amorphous SiO2 capped with amorphous Al2O3, Al atom (bonded to 3 O at 1.79 to 1.89 Å and 1 Al at 2.73 Å; 1.5 Å from the defect's centre; 2.1 Å into the amorphous Al2O3 from the interface) at an O vacancy (charge 0; 2.6 Å into the amorphous Al2O3 from the interface) in a stack / PBEsol ΔSCF on HSE06 geometries (remark: atoms' shifts narrowly missed their lab check; one small model of the interface; the frozen core made Al's shifts 12% off in test molecules) / ΔBE (Al 2p, same atom, with defect minus without): -0.85 eV / initial-state component of the Al 2p CLS vs. the same atom in the defect-free cell: -0.27 eV / final-state relaxation contribution to the Al 2p BE shift vs. the same atom with no defect: -0.58 eV
amorphous HfO2 film with Ti3AlC(001) top and bottom electrodes, Al atom (bonded to 1 O at 1.84 Å and 8 Ti at 2.67 to 3.21 Å; bonded to the added O; 4.1 Å into the electrode from the electrode's outer plane) at interstitial O (4.0 Å into the electrode from the electrode's outer plane) in a stack / r2SCAN ΔSCF (remark: atoms' shifts narrowly missed their lab check; one small model of the interface; the stack's own moments are left out; the frozen core made Al's shifts 12% off in test molecules) / Al 2p core-level shift relative to the mean binding energy inside the defect-free electrode: 0.49 eV
rhombohedral LaAlO3 (R-3c), Ca on La's site, charge -1, atom: Al with 6 O at 1.89 to 1.92 Å, 3.3 Å from the defect / r2SCAN ΔSCF (remark: such values missed their lab check, which had only other elements) / binding-energy shift of the Al 2p photoemission peak from its position in the defect-free material: -0.13 eV / Al 2p initial-state CLS vs. defect-free bulk: -0.14 eV / core-hole screening component of the aluminum 2p XPS chemical shift vs. the defect-free crystal: 0.01 eV
amorphous InGa3Zn2O8 capped with amorphous Al2O3, Al atom (bonded to 4 O at 1.74 to 1.83 Å; 2.7 Å from the defect's centre; 2.7 Å into the amorphous Al2O3 from the interface) at an O vacancy with added 2 H (charge +4; 0.4 Å into the amorphous Al2O3 from the interface) in a stack / r2SCAN ΔSCF on HSE06 geometries (remark: atoms' shifts narrowly missed their lab check; one small model of the interface; includes a wider rearrangement of the stack; an unsure alignment; the passivant doesn't stay bonded at the defect; the frozen core made Al's shifts 12% off in test molecules) / ΔBE (Al 2p, same atom, with defect minus without): 1.62 eV